Calculated properties

| Compound | Symmetry | Case | Method | Remark | Result |
|---|---|---|---|---|---|
| Cr₂WTiN₂ | P4mm | - | MS0 | - | near-Fermi-level density of states (DOS, window half-width ≈ 0.4 eV) 0.390 states/eV per atom |
| Ta3WSe8 | Cm | - | r2SCAN+D3(BJ) | - | unit-cell parameter a 13.02 angstrom; lattice parameter b 3.410 angstrom; c-axis length 11.83 angstrom |
| Ag₃K₂RbSb₂ | R3̄m | point defect Zn_Ag, substitution level 1/12 | PET-OMat-S (machine-learned potential) | - | substitutional energy 0.33 eV |
| Pt₈Ru | I4/mmm | (110) surface, 17.6 Å thick film | GAM | doubtful: it includes the strain energy of another functional's geometry | surface energy σ 1.60 J/m2 |